{"formula": "interstitial C near the interface between nitrided SiO2 and the polar faces of 4H-SiC", "case": "0.4 Å into the 4H-SiC from interface 1, the Si face, (0001), of 4H-SiC against nitrided SiO2, bonded to 4 Si at charge +2, bonded to 4 Si at charge -2", "xc": "r2SCAN", "remark": "one site in one model; the defect moves or rebonds away from this site; the same calculation in HSE06 missed its lab check", "transition level above valence band of 4H-SiC (+1/0) [eV]": 0.96, "transition level above valence band of 4H-SiC (0/-1) [eV]": 1.75, "transition level above valence band of 4H-SiC (-1/-2) [eV]": 2.37}